Formula & System & Theory & Remark & Average P–C bond length over 4 bonds to the defect P [Å] & Average B–C bond length over 3 bonds to the defect B [Å] & net integrated spin magnetization [μ_B] \\
\hline
4H-silicon carbide & B incorporated on the Si sublattice complexed with P incorporated on the Si sublattice, 4H structure, net charge 0, Cs-symmetric geometry & r2SCAN & the defect has a further local mode, which wasn't calculated & 1.828 & 1.753 & 0 \\